Computed values

## face-centered cubic elemental silver
PET-OMAD-S (machine-learned potential) results
Voigt–Reuss–Hill shear modulus: 40.63 GPa
aggregate Young's modulus Y (VRH): 108.8 GPa
elastic tensor component C11: 148.2 GPa
elastic tensor component C12: 94.61 GPa
elastic tensor component C44: 53.71 GPa
Poisson's ratio (Voigt–Reuss–Hill average): 0.339
experiment: shear modulus 30.3 GPa (fcc), Young's modulus 75 GPa (annealed), C11 123 GPa, C12 93.67 GPa (single crystal, 293 K, adiabatic), C44 46 GPa (fcc, single crystal), Poisson's ratio 0.36 (polycrystal, 298 K)